Simulation summary

HgMnS2 [Cm], in the CdMnS2 lattice; DFT-PBEsol; net magnetic moment 0.00 μB/atom
Ge2VBiS5 [P3m1], at 6 GPa; rVV10; net magnetic moment 0.22 μB/atom
Li2MnS2O8 [P21/c]; PBE+U; net magnetic moment 0.00 μB/atom
TaMnB2 [Amm2], +1.5% biaxial strain in the (010) plane, other dimensions held; PW91; net magnetic moment 0.43 μB/atom